Computed values

rev-vdW-DF2 predicts that Ge2SSe [P21/c] has a lattice parameter a of 7.573 Å, a b of 4.331 Å, a c-axis length of 10.81 Å, a calculated density of 4.801 g/cm³, a mean distance to the closest neighbouring atom of 2.494 Å and an interaxial angle β in the conventional cell of 90.02 °.
r2SCAN meta-GGA predicts that Ir3InAl2 [P4/mmm, #123] has a lattice parameter a of 2.988 Å, a c-axis length of 9.782 Å, a calculated density of 14.18 g/cm³, a mean distance to the closest neighbouring atom of 2.616 Å and a minimum distance between any two atoms of 2.558 Å.
r2SCAN meta-GGA predicts that Fe3In [P63/mmc] has a lattice parameter a of 5.496 Å and a c-axis length of 4.320 Å.
r2SCAN meta-GGA predicts that ScRu2CoGa4 [R-3m, #166] has a lattice parameter a of 4.245 Å and a c-axis length of 21.66 Å.
r2SCAN meta-GGA gives SnCd3SSe3 [Fmm2, #42] a lattice parameter a of 8.119 Å, a b of 8.128 Å, a c-axis length of 11.31 Å, a calculated density of 6.449 g/cm³, a mean distance to the closest neighbouring atom of 2.784 Å and an average distance between S and its 6 nearest neighbours of 2.830 Å.
r2SCAN meta-GGA gives a Mn substitutional on Fe (Mn_{Fe}) in CuFeI4 [C2, #5] (1 in 6) a lattice parameter a of 8.842 Å, a b of 11.44 Å, a c-axis length of 6.256 Å, an average bond length at the dopant site (4 nearest neighbors) of 2.664 Å and a ΔV_atom/V_atom of 0.334 %.
r2SCAN meta-GGA predicts that a W substitutional on Zr (W_{Zr}) in cubic zirconium vanadate [Pa-3, #205] (1 in 4) has a lattice parameter a of 8.839 Å, an average bond length at the dopant site (6 nearest neighbors) of 1.920 Å and a ΔV_atom/V_atom of -2.501 %.
r2SCAN meta-GGA predicts that a Mg substitutional on Ga (Mg_{Ga}) (site 1 of 4) in Ga6P2As3Sb [Pmm2, #25] (1 in 12) has a lattice parameter a of 3.965 Å, a b of 12.16 Å, a c-axis length of 5.734 Å, an average bond length at the dopant site (4 nearest neighbors) of 2.567 Å and a ΔV_atom/V_atom of 1.120 %.